Simulation summary

| formula | space group | theory | photon energy hν at the 1 per micron onset of direct absorption [eV] | theoretical absorption onset energy minus bandgap [eV] | photon energy hν at the 10 per micron onset of direct absorption [eV] | 589 nm absorption coefficient due to k-conserving transitions [per μm] | theoretical maximum power conversion efficiency of a 0.5 μm thick solar cell from direct absorption [%] |
|---|---|---|---|---|---|---|---|
| RbBiF6 | P42/mcm | r²SCAN shifted to the HSE06 gap | 5.66 | 0.19 | 5.93 | 0.00 | 0.0 |
| NaSH·H2O | C2/m | r²SCAN+rVV10 shifted to the HSE06 gap | 4.86 | 0.08 | 5.79 | 0.00 | 0.0 |
| BeKCl3 | C2/m | r²SCAN+rVV10 shifted to the HSE06 gap | 7.41 | 0.17 | 8.01 | 0.00 | 0.0 |
| RbFr2F3 | Immm | r²SCAN shifted to the HSE06 gap | 6.90 | 0.43 | 7.95 | 0.00 | 0.0 |
| Zn2TlNaF6 | P4/mmm | r²SCAN shifted to the HSE06 gap | 5.56 | 0.33 | 5.63 | 0.00 | 0.0 |
| BiLa3O7 | Cmcm | r²SCAN shifted to the HSE06 gap | 3.45 | 0.64 | 3.77 | 0.00 | 1.5 |
| C17H15N3 | P-1 | r²SCAN+rVV10 shifted to the HSE06 gap | 3.00 | 0.11 | 3.11 | 0.00 | 3.9 |
| SrPbSn2Br8 | P2/m | r²SCAN+rVV10 shifted to the HSE06 gap | 3.35 | 0.46 | 3.51 | 0.00 | 1.8 |
| Li2Y2NpS6 | C2/m | r²SCAN shifted to the HSE06 gap | 3.05 | 0.16 | 3.79 | 0.00 | 3.5 |
| InTlK2Cl4 | P2/m | r²SCAN+rVV10 shifted to the HSE06 gap | 4.10 | 0.18 | 4.35 | 0.00 | 0.0 |
| Pb2SrCs3F9 | P-3m1 | r²SCAN shifted to the HSE06 gap | 5.37 | 0.10 | 5.46 | 0.00 | 0.0 |
| Ca2[B3O3(OH)6](OH)·3H2O | P-1 | r²SCAN shifted to the HSE06 gap | 7.38 | 0.30 | 8.56 | 0.00 | 0.0 |
| C11H15N3O5 | P-1 | r²SCAN+rVV10 shifted to the HSE06 gap | 4.38 | 0.03 | 4.85 | 0.00 | 0.0 |
| BiFeB2O6 | R-3 | r²SCAN+U shifted to the HSE06 gap | 3.28 | 0.11 | 3.43 | 0.00 | 2.4 |
| C4H16B10 | C2/c | r²SCAN+rVV10 shifted to the HSE06 gap | 7.16 | 0.06 | 7.42 | 0.00 | 0.0 |
| KTl3Se2O6 | C2/m | r²SCAN shifted to the HSE06 gap | 3.76 | 0.10 | 4.34 | 0.00 | 0.4 |